Simulation summary

When the splitting of H2* into 2 H* on Al-terminated Al3Ti(110) with I precoverage of 8.6 per nm² (1.4 nm² surface supercell) is calculated with rev-vdW-DF2 (remark: this method missed its lab check on clean surfaces' barriers; the layer has a lower arrangement that the search missed; the surface itself rearranges; counts from the reactant's rearranged layer; the top may be too high, as its layer is in a higher form than the reactant's; the search may have missed a lower arrangement of the layer; may include a further rebuilding of the surface; a lower path may have been missed; DFT didn't follow the whole path), the ETS relative to the gas-phase reactant is 1.34 eV.

When the recoil ejection of Ti from the surface of TiN(100), initially bare, with N swapped for 3 F at 1.4 nm⁻² (outward normal recoil of Ti (4 Ti-N, 1 Ti-F surface bonds, depth 2.04 Å below the top atom), cell area 0.71 nm², 0 K) is calculated with DFT (r2SCAN), the mean d_Ti-N to the surface prior to the kick is 2.04 Å, the length of the Ti-F bond anchoring it to the surface prior to recoil is 2.30 Å, the pre-recoil Bader charge QB of the Ti that receives the kick is 1.74 e, the average QTAIM charge of the F atoms directly bonded to it before the impulse is -0.86 e and the average QTAIM charge of the N atoms directly bonded to it before the impulse is -1.72 e.

We ran LDA on r2SCAN+rVV10 geometries on a shorted capacitor of polar (Pca21) HfO2 (111) between Ru(0001) electrodes (6 cation planes thick, hcp Ru strained to fit the film, abrupt single-domain model, polarization counted from cubic fluorite, with 1 O added for each outermost cation at its top interface, polarized toward the top interface) (remark: the same calculation in HSE06 missed its lab check) and found that its Schottky barrier for electrons ΦBn (P away from the contact) is 1.80 eV, its electron barrier Φe at the interface with positive bound polarization charge is 2.56 eV, its EF − EV at the interface that the polarisation points away from is 2.50 eV and its φBp at the interface where P points from the film into the electrode is 1.73 eV.

When the P21/c monoclinic phase of Hf0.5Zr0.5O2 with Y dopants on 6.25% of cation sites and W co-dopants on 3.12% (0 GPa, Zr15Hf14Y2WO64 quasirandom supercell, single configuration) is calculated with r2SCAN+rVV10 (remark: not checked against measurements), the Hill bulk modulus, BH is 169 GPa and the G_VRH is 94 GPa.

When a primary knock-on gallium atom in InGaAs2 (CuAu-ordered zinc blende, PKA bonded to 4 As, 144-atom supercell, 0 K, recoil ≈3° off [111], 5° from the nearest bond direction, impact parameter 0.2 Å to the As atom 2.5 Å ahead, single trajectory at E_PKA = 13.1 eV) is calculated with r2SCAN molecular dynamics, the ΔE_pot at 57.5 fs (relative to the pristine crystal) is 4.49 eV, the ΔE_pot at 87.9 fs (relative to the pristine crystal) is 8.38 eV, the ΔE_pot at 131 fs (relative to the pristine crystal) is 9.28 eV, the ΔE_pot at 196.89 fs (relative to the pristine crystal) is 10.19 eV, the ΔE_pot at 294.39 fs (relative to the pristine crystal) is 9.24 eV and the ΔE_pot at 436.89 fs (relative to the pristine crystal) is 8.79 eV.

We ran transition-state theory on rev-vdW-DF2//r2SCAN+rVV10 on the etch step Br2(g) → Br (on 1 O) + Br (on 1 Zr) (Br2 breaking its Br-Br bond) on bare monoclinic ZrO2(-111) (1.33 nm² cell) (remark: not checked against measurements; a lower path may exist) and found that its log10(r/s⁻¹) for barrier crossing per vacant site from the gas at 1 Torr and 600 °C is 3.9, its log₁₀[k(25 °C)/s⁻¹] for reaction from the adsorbed complex is 5.5, its log₁₀[k(250 °C)/s⁻¹] for reaction from the adsorbed complex is 8.4 and its log₁₀[k(600 °C)/s⁻¹] for reaction from the adsorbed complex is 9.9.

We ran DFT (r2SCAN) on a Zn atom (bonded to 4 O; 2.47 Å from the defect) at interstitial H (charge -1; as a hydroxyl; nearest metals Zn at 2.4 Å, Zn at 2.5 Å, Zn at 2.8 Å, Zn at 2.8 Å and Zn at 2.8 Å) in amorphous In-Zn oxide (In:Zn = 1:1) (remark: not checked against measurements; a learned potential made the glass; it may ionize in a larger cell; metals trap two of the electrons, and in HSE06 such forms are almost never as stable as charge +1; without the cell's charged background, about 0.2 eV higher per unit of positive charge; with the core hole its sign may differ) and found that its initial-state chemical shift of the Zn 1s binding energy from its mean in the defect-free film is 0.50 eV and its Zn 1s BE shift (initial state only, same atom, defective minus pristine) is 0.42 eV.

When a Cl atom (in AlCl2; bonded to Al) of reacted AlCl3 (split into AlCl2 (on Ga and N) and Cl (on Ga)) on bare, unpassivated (10-10) GaN (adsorbed at an areal density of 1.01/nm²) is calculated with r2SCAN+rVV10 (remark: other products may be lower), the interatomic distance between bonded Cl and Al atoms is 2.14 Å and the Δz above the uppermost heavy atom of the adsorbate-free surface is 2.4 Å.

When an F atom (in C4F5; bonded to C, and to Hf of the surface) of reacted hexafluorobutadiene (split into C4F5 (on Hf and O) and F (on Hf)) on fluorinated monoclinic HfO2(001), with 7.6 bridging F per nm² (coverage 0.95 per nm²) is calculated with HSE06 ΔSCF on r2SCAN+rVV10 geometries (remark: its lab check passed, but had no case like this; one of several forms of this termination; the surface is metastable, as it has a lower form; other products may be lower), the F 1s binding energy (referenced to the vacuum level of the adsorbate-free surface, calibrated to one measured line) is 693.53 eV.

When the reaction O-H* + O-AlMe2* → (O)2AlMe* + CH4 (later ligand exchange; following O-H* + AlMe3 → O-AlMe2* + CH4; the grafted Al is bonded to one O and one OH of the surface) on α-cristobalite SiO2(101) at a hydroxyl coverage of 4.9 nm⁻² (one OH per silanol Si) (1.63 nm² surface cell) is calculated with transition-state theory on HSE06-D3(BJ)//r2SCAN+rVV10 with a CCSD(T) cluster correction (remark: r2SCAN+rVV10 missed its lab check on barriers), the lg(k/s⁻¹) for passage through the transition state at 100 °C is 4.7, the lg(k/s⁻¹) for passage through the transition state at 200 °C is 6.5, the lg(k/s⁻¹) for passage through the transition state at 300 °C is 7.7 and the lg(k/s⁻¹) for passage through the transition state at 400 °C is 8.6.

We ran ωB97M-V//r2SCAN+rVV10 on the reaction MeOH → OMe* + H* (dissociative adsorption) on bare InP film surface, (110) orientation (surface cell area 1.47 nm²) (remark: not checked against measurements) and found that its adsorption energy prior to reaction, negative for binding is -1.02 eV and its reaction energy from separated reactants to product is -0.46 eV.

We ran rev-vdW-DF2 on the reaction HI* → H* + I* on Si-terminated tetragonal MoSi2(112) precovered with 6.5 I per nm² (1.24 nm² cell) (remark: this method missed its lab check on clean surfaces' barriers; the surface itself rearranges; the layer has a lower arrangement that the search missed) and found that its ETS − EIS, with the adsorbed reactant as initial state is 0.31 eV.

When one N2 molecule in HfAl2O5 glass (at the bottleneck of one simulation cell, centered 1.89 Å from the nearest atom of the unperturbed glass, shortest guest–host contact N···O 2.03 Å) is calculated with PBE0-D3(BJ) on r2SCAN+rVV10 geometries (remark: not checked against measurements; a learned potential made the glass; for the intact gas, which may also react with the glass; the gas reacts beyond the saddle; the gas is partly an ion, which semilocal DFT favours; a lower path may be missing), the bottleneck energy of the easiest permeation path through the glass, relative to the permeant in vacuum is 5.70 eV and the bottleneck energy of the easiest diffusion path through the glass, relative to the most stable site is 4.88 eV.

When the band of the C-C stretch of CH2 bonded to C and Si (mixed with the rock of CH3 bonded to C; the higher in wavenumber of 2 such; one mode per cell) at the reacting site after the step N-H* + Si(nPr)(OMe)3 → N-Si(nPr)(OMe)2* + MeOH on β-Si3N4(0001) with 6.0 NH2 and 6.0 NH per nm² (1.5 nm² cell) is calculated with DFT-PBEsol (remark: not checked against measurements; the product may have lower forms), the absolute IR intensity A per cell (E-field perpendicular to the surface) is 2.1 km/mol.

We ran binary-encounter-Bethe (BEB) theory on G0W0 levels//ωB97X-D3(BJ) on gaseous VOBr (name: bromooxovanadium) (remark: not checked against measurements) and found that its 70 eV total electron ionisation (EI) cross-section is 9.66 Å², its 100 eV total electron ionisation (EI) cross-section is 9.45 Å², its 200 eV total electron ionisation (EI) cross-section is 7.67 Å², its 500 eV total electron ionisation (EI) cross-section is 4.63 Å² and its 1000 eV total electron ionisation (EI) cross-section is 2.84 Å².

When a complex of a substitutional Ge impurity at the Al site and a substitutional Zr impurity at the Al site in α-Al2O3 (R-3c, no. 167) (charge -1, spin 1/2, about C3 symmetry, nucleus: O with 4 Al at 1.81 to 2.02 Å, 4.2 Å from the atom with the most spin, mean of 3 alike) is calculated with hybrid DFT (HSE06), the oxygen-17 hyperfine interaction tensor eigenvalue closest to zero is -3.34 MHz, the principal component of A(¹⁷O) with the second-largest magnitude is -3.37 MHz, the ¹⁷O HFC principal value Aii (greatest in magnitude) is -4.74 MHz and the core contribution to the ¹⁷O Fermi contact term is 0.22 MHz.

We ran r2SCAN+rVV10 on the reaction Si-H + HBr → Si-Br + H2 of one molecule with one Si-H bond in SiN:H (Si-rich, amorphous, H content 13 at.%, model Si52N56H16) (one typical 1.49 Å Si–H bond, bonded neighbours: 2 H and 2 N for the target Si, 1 Si for the outgoing H) (remark: the glass is a bond-switching model) and found that its zero-point correction ΔE_ZPE for the intact molecule adjacent to the bond before reaction (vs. isolated molecule and pristine glass) is 0.07 eV, its zero-point energy correction to the transition-state energy relative to the free gas and the empty glass is 0.02 eV and its ZPE correction to the reaction energy (relative to the free gas and the empty glass, by-product removed to the gas phase) is -0.09 eV.

We ran RPBE//r2SCAN+rVV10 on a neutral P atom on Si's site in clean Si(001)-2×1, strained by +1.5% in its plane (2.44 nm² cell) (remark: r2SCAN+rVV10 missed its lab check; the reference's carrier lies at the surface, so it depends on that one's depth) and found that its segregation energy from the ninth atomic layer to the top atomic layer (negative if favourable) is -0.96 eV, its segregation energy L9 → L2, negative if segregation is favoured is -0.36 eV, its energy to move the atom from the ninth to the third atomic layer in the trough between dimer rows, negative if favourable is 0.01 eV, its surface segregation energy from the 9th to the 3rd atomic layer (below a dimer row), negative if favored is -0.44 eV, its E_seg from layer 9 to layer 4 between dimer rows, negative if favourable is -0.05 eV and its fourth-layer under-dimer-row segregation energy relative to the ninth layer, negative if favourable is -0.47 eV.

We ran TASK on r2SCAN geometries on GaP (F-43m) with Si on 3.12% of the P sites (7.7×10²⁰ cm⁻³) (periodic array of neutral dopants, at the undoped r2SCAN lattice, no spin-orbit coupling) (remark: not checked against measurements) and found that its shift of the lowest VBM sublevel (doped − undoped) is -0.693 eV, its lowest-sublevel spectral weight of the split valence band edge Ev is 9 %, its dopant-induced energy shift of the second-lowest-lying state split from the valence-band edge is 0.180 eV and its share of the valence-band-edge spectral weight in the second-lowest split level is 90 %.

When an In atom (bonded to 5 O; 3.92 Å from the defect) at an O vacancy holding one H (charge -1; as H on metal; the missing O was bonded to 1 In and 2 Ga; nearest metals Ga at 1.7 Å, Ga at 1.8 Å, In at 2.4 Å, Zn at 2.8 Å and Zn at 3.2 Å) in InGaZnO4 in the amorphous phase is calculated with LAK on r2SCAN geometries (remark: such values missed their lab check, which had only other elements; a learned potential made the glass; metals trap two of the electrons, and in HSE06 such forms are almost never as stable as charge +1), the ¹¹⁵In NQCC (C_Q) is 270 MHz.

When Si-Cl scission by HF2⁻ (aq., SiH(SiH3)2-Cl cluster for post-halogen-etch Si) (1 M etchant, 3 more waters treated explicitly, associative channel) is calculated with ωB97M-V/SMD//B3LYP-D4 (remark: this method missed its lab check; rough, as its top isn't a saddle), the ΔG‡ component at 25 °C from the electronic energy in vacuum is -65.5 kJ/mol, the continuum solvation term of the activation Gibbs energy ΔG‡ at 25 °C is 39.6 kJ/mol, the ΔZPE term of the free-energy barrier ΔG‡ at 25 °C is 4.0 kJ/mol, the finite-temperature enthalpy correction to the Gibbs free energy barrier (without ZPVE) at 25 °C is 2.7 kJ/mol and the −TΔS‡ at 25 °C is 46.8 kJ/mol.

When the three-pulse Pt(CH3)2(cod) then CH3CH2I then H2 thermal ALD route to Pt on Pt(111) (doses: 10 Pa for 2 s then 100 Pa for 10 s then 100 Pa for 10 s, with 5 s purges, cod: 1,5-cyclooctadiene) is calculated with a mean-field microkinetic model on rev-vdW-DF2 (worse than guessing on published processes) (remark: this model missed its lab check; the precursor already loosens a ligand as it lands; the model has no sink for the precursor's carbon, so any that stays limits growth; no growth of Pt; that may be false, as this functional puts deposition too far uphill), the net Pt deposition per ALD cycle at 100 °C is 0.00 atoms/nm².

We ran rev-vdW-DF2 on HCHO(ads) on F-precovered Ru(0001) with an F areal density of 11.8 × 10^14 cm⁻² (1.02 nm² surface supercell) and found that its net adsorbate charge (Bader partitioning of the electron density) is 0.17 e, its Δφ on adsorption is -0.83 eV and its highest harmonic vibrational frequency of the adsorbate is 3065 cm⁻¹.

We ran r2SCAN ΔSCF on r2SCAN+rVV10 geometries on a W atom (in F5W; bonded to 5 F, and to 2 N of the surface) of reacted WF6 (split into F5H2NW (with NH2 from the slab, on N) and F (on Al)) on AlN(10-10) with one NH2 on each surface Al atom and one H on each surface N atom (adsorbed at an areal density of 1.08/nm²) (remark: not checked against measurements; other products may be lower; less sure for a transition metal in a compound) and found that its initial-state contribution to the W 4f7/2 core-level shift relative to W bonded to 6 F in gas-phase WF6 is -2.82 eV.